Computed values

intermediate in the aqueous cleavage of the Si-O bond of Si(OH)3-OC2H5 (a cluster model of deposited SiO2) by F⁻, 3 further explicit waters, etchant at 1 mol/L, associative path; at this point: adduct | B3LYP-D4/C-PCM | interatomic distance r(Si-O) for the bond to the departing group: 1.755 angstrom | d(Si–F) of the new bond: 1.764 angstrom | angle between the newly bound group and the leaving group at the reaction center: 178 deg
gas-phase reaction Si(OCH3)3(CH2CH2CH3) + C6H5OH → Si(OCH3)2(OC6H5)(CH2CH2CH3) + CH3OH, second reactant: a molecular model of a phenolic hydroxyl; surface modeled: an oxidised carbon mask, or a resist | ωB97X-D3(BJ) | interatomic distance R(Si-O) of the newly created bond in the first product: 1.66 angstrom | Mayer's bond order for the new silicon-oxygen bond in the first-listed product: 1.07 | partial atomic charge (Hirshfeld) on Si in product 1: 0.52 e | newly formed H–O bond distance in product 2: 0.96 angstrom | Mayer bond order (MBO) of the newly formed H–O bond in the second product: 0.98
intermediate in the aqueous cleavage of the Si-O bond of Si(OH)3-OH by F⁻ with NH4⁺, 3 further explicit waters, etchant at 1 mol/L, its parts already together, associative path; at this point: adduct | B3LYP-D4/C-PCM | interatomic distance r(Si-O) for the bond to the departing group: 1.742 angstrom | d(Si–F) of the new bond: 1.764 angstrom | angle between the newly bound group and the leaving group at the reaction center: 178 deg
gas-phase reaction Si(CH3)3(OCH3) + SiH3OH → Si(CH3)3(OSiH3) + CH3OH, second reactant: a molecular model of a lone silanol, in its smallest model; surface modeled: silica | ωB97X-D3(BJ) | length of the reacting Si–O bond in the first reactant: 1.66 angstrom | Mayer bond order of the reacting Si-O bond in the first reactant: 1.12 | net charge on the Si atom in reactant 1 by Hirshfeld partitioning: 0.43 e | internuclear distance of the reacting H–O bond in the second reactant: 0.96 angstrom | MBO of the reacting H–O bond in reactant 2: 0.94
second transition state in the aqueous cleavage of the Si-O bond of Si(OH)3-OAl(OH)2(H2O) (a cluster model of a silicate of Al) by acid hydrolysis with H3O⁺, 3 further explicit waters, etchant at 1 mol/L, associative path; at this point: H transfer | B3LYP-D4/C-PCM | interatomic distance r(Si-O) for the bond to the departing group: 1.865 angstrom | magnitude of the imaginary frequency ν‡: 304 cm-1
first transition state in the aqueous cleavage of the Si-O bond of Si(OH)3-OC2H5 (a cluster model of deposited SiO2) by acid hydrolysis with H3O⁺, 3 further explicit waters, etchant at 1 mol/L, associative path; at this point: Si-O forms and H transfer | B3LYP-D4/C-PCM | interatomic distance r(Si-O) for the bond to the departing group: 1.747 angstrom | magnitude of the imaginary frequency ν‡: 195 cm-1 | forming Si–O bond distance: 2.253 angstrom | attack angle relative to the bond to the leaving group: 179 deg
fifth transition state in the aqueous cleavage of the Si-O bond of Si(NH2)2(OH)-OSiH3 (a cluster model of silicon oxynitride) by acid hydrolysis with H3O⁺, 3 further explicit waters, etchant at 1 mol/L, associative path; at this point: 3 H transfers | B3LYP-D4/C-PCM | interatomic distance r(Si-O) for the bond to the departing group: 1.788 angstrom | magnitude of the imaginary frequency ν‡: 526 cm-1
TS1 for Si-O cleavage of Si(OH)3-OSi(OH)3 (SiO2 cluster model) by H3PO4 + H3O⁺ in aqueous solution, 3 further explicit waters, etchant at 1 mol/L, its parts already together, associative path; at this point: Si-O forms and H transfer | B3LYP-D4/C-PCM | interatomic distance r(Si-O) for the bond to the departing group: 1.636 angstrom | magnitude of the imaginary frequency ν‡: 165 cm-1 | forming Si–O bond distance: 2.244 angstrom | attack angle relative to the bond to the leaving group: 84 deg